DFT results

Ag2 B1 O4 Sc1 (I4̄), [100], [001] shear strain component = +3.6% / mTASK / computed smallest direct gap: 2.424 eV
ordered In₀.₅Ga₀.₅S₀.₇₅Se₀.₂₅ (R3m), (0001) biaxial strain, ε = +2% / HSE06+D3(BJ) / computed smallest direct gap: 1.302 eV / energy relative to the unstrained cell: 6.631 meV/atom / mean in-plane stress, positive in tension: 2.156 GPa
ordered Mg₀.₅Zn₀.₅S₀.₂₅Te₀.₇₅ (Pm) / M06-SX / computed smallest direct gap: 1.625 eV
S4 Se2 Sn2 Ti1 (P3̄m1) / HSE / computed smallest direct gap: 1.062 eV / hole mass (harmonic mean over directions): 0.429 m_e
F3 Mo1 O3 Rb3 (R3) / PBE0-1/3 / computed smallest direct gap: 7.116 eV
ordered GeSe₀.₈Te₀.₂ (I4/mmm) / r2SCAN+SOC (remark: doubtful: the gap is so narrow that the bands may be crossed or inverted) / computed smallest direct gap: 0.042 eV
As2 Mg1 O6 (C2/m) / HSE / computed smallest direct gap: 4.854 eV / hole mass (harmonic mean over directions): 2.591 m_e / shear modulus (Hill average): 37.80 GPa / Young's modulus (Hill average): 91.48 GPa / Poisson's ratio (Hill average): 0.210 / longitudinal speed of sound in a polycrystal: 5.094 km/s
ordered Si₀.₅Ge₀.₅O₂ (P1), under 4 GPa / HSE / computed smallest direct gap: 6.595 eV